At the r2SCAN meta-GGA level, Cs3SnPb2I9 (P-3m1) shows an electron effective mass m* of 0.16 m_0.

According to GGA-PBEsol, Al2CS (P3m1) has an electron effective mass m* of 0.37 m_0.

According to GGA-PBEsol, ordered In0.5Al0.5P (Cm) (remark: doubtful) has an electron effective mass m* of 0.22 m_0.

According to LDA (VWN), Mg3ZnS2O2 (Cmmm) has an electron effective mass m* of 0.36 m_0.

At the r2SCAN meta-GGA level, Ga4SbAs2P (P-42m) shows an electron effective mass m* of 0.06 m_0.

At the PBEsol+D3(BJ) level, KNa3In4Te8 (P422) shows an electron effective mass m* of 0.24 m_0.

According to GGA-PBEsol, Zn3GaBN4 (Cc) has an electron effective mass m* of 0.26 m_0.

At the DFT-LDA level, Pb2GeSi9C12 (P3m1) shows an electron effective mass m* of 0.54 m_0.

At the PBE+D3(BJ) level, Bi4Sb4Se6TeS5 (Pm) shows an electron effective mass m* of 0.25 m_0.

At the GGA-PBE level, InGa2Al3P6 (P1) shows an electron effective mass m* of 0.35 m_0.

According to GGA-PBE, Ga2Al3AsSb4 (Imm2) (remark: doubtful) has an electron effective mass m* of 0.15 m_0.

At the GGA-PBEsol level, ScAlO3 (scandium aluminate) (R3c) (remark: doubtful) shows an electron effective mass m* of 2.71 m_0.

According to DFT-LDA, Cd2Zn8S8TeSe (Pm) has an electron effective mass m* of 0.12 m_0.

At the GGA-PBE level, MgZn3Si4N8 (R-3m) shows an electron effective mass m* of 0.40 m_0.

At the r2SCAN meta-GGA level, ordered Cs0.75Rb0.25H (Pm-3m) shows an electron effective mass m* of 0.50 m_0.

At the rev-vdW-DF2 level, ordered Li3Sb0.5As0.5 (Amm2) shows an electron effective mass m* of 0.27 m_0.